Calculated properties

When CoVZr in Imma is calculated with r2SCAN + spin-orbit coupling, the Co orbital magnetic moment (spin quantization axis along c) is 0.028 Bohr magnetons and the orbital moment μL of Co for spins parallel to the a axis is 0.020 Bohr magnetons.

When a-Al0.9Ta0.1O1.6 in contact with InAs is calculated with r²SCAN (remark: a learned potential made the glass; this method failed its lab check), the insulator mass density ρ is 3.754 g/cm3 and the high-frequency dielectric constant of the insulator is 2.881.